At the GGA-PBEsol level, rocksalt GeC (+1.5% biaxial strain in the (001) plane) shows a N(E) within ~0.2 eV of EF of 0.433 states/eV per atom, an average Fermi velocity of 6.927 10⁵ m/s, a strain energy Es of 4.031 meV/atom and a mean biaxial stress (tension positive) of 4.744 GPa.